First-principles data

Calculations on hexagonal InPbSb (P6_3mc) with PET-MAD-S 1.6 (machine-learned potential) yield an energy of formation of -0.04 eV/atom.
Calculations on rhombohedral NaSc2BiO6 (R3) (under an applied pressure of 4 GPa) with LAK yield a theoretical smallest direct gap of 2.776 eV.
With PET-OMat-S (machine-learned potential), we obtain for hexagonal Ba2Ag6AlGa3 (P-6m2) a shear modulus (Hill average) of 19.55 GPa, a Young's modulus (Hill average) of 52.18 GPa, an elastic constant C11 of 70.38 GPa, an elastic constant C12 of 39.81 GPa, an elastic constant C13 of 40.10 GPa and an elastic constant C33 of 96.21 GPa.
With HSE06, we obtain for orthorhombic HgZn3SeTe3 (Pmm2) a longest distance from Te to its first shell of neighbours of 2.802 Å.